DFT results

- ZB InP, gold substitutional on indium, net spin moment: 3 μB for charge +1, 2 μB for charge 0: r2SCAN + one-dimensional multiphonon theory with HSE06 coupling (remark: the spin is unsure; a lower electronic state was found; one charge would lose its carrier to a band; such values missed their lab check badly, and real capture can be far faster) hole capture cross-section σ_p at 300 K via direct multiphonon emission, defect charge q = 0 before capture 1.4e-15 cm²
- pair of neutral Li and Cu atoms in vacuum, vs. E_cm, classical scattering on the repulsive part of V(r), lowest state found: scalar-relativistic CCSD(T) (remark: not checked against measurements) σ_m at 100 eV 1.48 Å², σ_m at 300 eV 0.755 Å², σ_m at 1000 eV 0.306 Å², σ_m at 3000 eV 0.119 Å²
- dissociation of adsorbed H2 into 2 adsorbed H atoms on Mo(111): r2SCAN+rVV10//rev-vdW-DF2 (remark: not checked against measurements) ΔE of reaction with adsorbates at infinite separation -1.05 eV
- the reaction Si2H6* → SiH3SiH2* + H* on Rh(111) precovered with 6.0 Cl per nm², 1.01 nm² cell: harmonic transition-state theory on optB88-vdW//rev-vdW-DF2 (remark: the same calculation in rev-vdW-DF2 missed its lab check on clean surfaces' barriers; it may split as it lands; the saddle has no imaginary mode on a rigid slab; the saddle is mainly another motion than the bond's breaking) log10 k_fwd (s⁻¹) at 200 °C 11.6, log10 k_fwd (s⁻¹) at 300 °C 11.6, log10 k_fwd (s⁻¹) at 400 °C 11.6
- Ti solute at the Σ5(310)[001] STGB in fcc Al, solute replacing Al at 1.8 Å from the GB plane, coverage of 1 atom per 1.01 nm²: r2SCAN (remark: this method missed its lab check; may depend on the cell's size) ΔE_seg (bulk Al substitutional reference, negative = exothermic segregation) 0.35 eV
- InGaZnO4 in P2/m, no. 10, tin substitutional on gallium adjacent to antisite zinc on the gallium sublattice, Ga and Zn ordered in rows, charge 0, atom: O with 3 Zn at 1.99 to 2.05 Å and 1 Sn at 2.07 Å, 2.0 Å from the defect: HSE06 ΔSCF on r2SCAN geometries (remark: such values missed their lab check) oxygen 1s core-electron binding energy minus its value at the same site in the defect-free lattice 0.15 eV, ΔE_B(O 1s) relative to the perfect-crystal O site average 0.21 eV
- substitutional defect H_Se in an unsupported 1T-SnSe2 sheet one monolayer thick: HSE06 (remark: depends on the cell's size; such values missed their lab check) (0/−) defect level above the top of the valence band 1.60 eV, (0/−) defect level below the bottom of the conduction band -0.08 eV, absolute (0/-1) transition level (vacuum level = 0) -4.98 eV
- a-GaZnO (Ga:Zn = 2:1), Ga atom (neighbours O at 1.86, 1.87, 1.87 and 1.89 Å; H at 1.95 Å; nearest metal Ga at 2.72 Å; 1.95 Å from the defect) at an O vacancy holding two H (charge +1; as two H on metals; the missing O was bonded to 2 Ga and 2 Zn; nearest metals Ga at 2.2 Å, Zn at 2.4 Å, Ga at 2.4 Å, Zn at 2.6 Å and Ga at 3.6 Å): LAK on r2SCAN geometries (remark: a learned potential made the glass; this form is never the stable one in HSE06) s-channel spin population in the atom's projector augmented-wave sphere -0.009 electrons, p-projected spin density integrated over the atomic PAW sphere -0.007 electrons, on-site d spin population (PAW sphere) 0.014 electrons
- Ta(NH)I5(a) + H(a) → Ta(NH)I4(a) + HI(a) on an ε-TaN(10-11) slab terminated by N atoms: RPBE//rev-vdW-DF2 (remark: a pose with a barely broken bond is lower; the barrier may be far too high, as the path may not begin at the reactant's lowest pose; probably too high; only an estimate, as no saddle converged) reaction barrier referenced to the separately adsorbed reactants 1.54 eV
- amorphous Ta2O5 film surface with an areal OH density of 4.7/nm², reaction [C2H3O2]* + MoCl5 → Cl* + [C2H3O2]MoCl4* at a full inhibitor layer of acetic acid (bound by AcOH + OH* → C2H3O2* + H2O; 3.9 per nm²), lateral cell area 1.27 nm², under 10 Pa of gas: transition-state theory on HSE06-D3(BJ)//r2SCAN+rVV10 (remark: not checked against measurements; from a constrained structure, not a true saddle; one patch of a glass that a learned potential made; the slab has a lower form; with estimated vibrations) E_a(from adsorbed state, 400 °C) in the Arrhenius rate law 0.57 eV, decadic logarithm of the rate coefficient in s⁻¹ for reaction out of the adsorbed state at 400 °C 9.0, log10 of the one-way (forward) rate per site in s⁻¹ at 400 °C, with no reverse reaction 4.1
- AlMeCl2 adsorbed on bare Ru(0001), molecularly adsorbed at 0.99 per nm²: r2SCAN+rVV10 (remark: at best metastable, as a reacted form is lower in r2SCAN+rVV10) minimum Al-Ru distance between adsorbate Al and surface Ru 2.54 Å, minimum Cl-Ru distance between adsorbate Cl and surface Ru 2.46 Å, largest change in aluminum-chlorine bond length on adsorption 0.224 Å, largest change in aluminum-carbon bond length on adsorption 0.024 Å, largest change in carbon-hydrogen bond length on adsorption 0.003 Å
- α-cristobalite SiO2(101) with 4.9 F per nm², C atom (bonded to 3 H and N; one of 2 alike) of intact adsorbed SiMe3(NMe2), coverage 0.61 per nm²: HSE06 ΔSCF on r2SCAN+rVV10 geometries (remark: not checked against measurements) binding-energy offset of the C 1s XPS peak from that of C bonded to 3 H and one N in gas-phase N-(trimethylsilyl)dimethylamine 0.82 eV